Simulation summary

## RuRh2Pd (R-3m, no. 166), (11-20) slab, t_film = 6.7 Å
r2SCAN+SOC results
WF: 4.48 eV

## Sc3NiAl3Si2 (P-62m), (10-10) surface, 22.7 Å film
DFT (PBEsol) results
surface energy per unit area: 1.55 J/m2

## SrLaAuSTe2 (Cmcm, no. 63), neutral V_{Au} defect, supercell size: 36 atoms, reference: pure elements
r2SCAN+D3(BJ)-ATM results
E_form: 0.49 eV

## SrScHfPt2 (I-4m2)
HSE06 hybrid DFT results
computed bandgap energy: 0.00 eV

## MgAu5As (P4/mmm, no. 123), neutral V_{As} defect, 28-atom simulation cell
HSE06 hybrid DFT results
remark: doubtful
mean density of states in a window of roughly ±0.4 eV centred on EF: 0.269 states/eV per atom

## RhNiSi2 (P4mm, no. 99)
HSE03 results
mean density of states in a window of roughly ±0.4 eV centred on EF: 0.279 states/eV per atom

## ZnSnPSb (I212121, no. 24), Se_{P} defect, 1 out of 8
r2SCAN+D3(BJ) results
energy of substitution: 0.00 eV

## ZrRu2Sn (P4/mmm, no. 123), neutral Ru_{Sn} defect, 32-atom simulation cell
r2SCAN+SOC results
computed E_LUMO − E_HOMO: 0.000 eV

## Nb2VC2, film with its surfaces parallel to the (001) planes, thickness: approx. 11 Å, indexing: ordered cell, substitution: Cr for outermost V
HSE06 hybrid DFT results
mean density of states in a window of roughly ±0.2 eV centred on EF: 0.324 states/eV per atom
spin polarisation near the Fermi level: 15.42 %
largest atomic spin magnetic moment: 2.709 μ_B

## YGaAl2 (P4/mmm, no. 123), neutral V_{Al} defect, supercell size: 32 atoms, reference: pure elements
r2SCAN+SOC results
E_form: 0.86 eV

## TiCo3Al2 (P4/mmm, no. 123), (110) slab, t_film = 8.2 Å
DFT (PBEsol) results
mean density of states in a window of roughly ±0.2 eV centred on EF: 0.596 states/eV per atom
largest atomic spin magnetic moment: 0.000 μ_B

## 1T-TiTe2 (P-3m1), Ga substituting for Ti, 1 in 9
r2SCAN+D3(BJ) results
lattice parameter along the a axis: 3.810 Å
lattice constant c: 6.514 Å
mean dopant–neighbour distance over the 6 closest atoms: 2.803 Å
relative variation of the volume per atom: 1.046 %